Simulation summary

Compound & Symmetry & System & Functional & Theoretical energy gap [eV] \\
\hline
Zn$_5$CoZr & P4/mmm & biaxial ε$_∥$ = -2.4%, (001) plane & SCAN+rVV10 & 0.00 \\
RhCrF$_6$ & P-31c & in the CuRhF$_6$ lattice & r2SCAN meta-GGA & 1.68 \\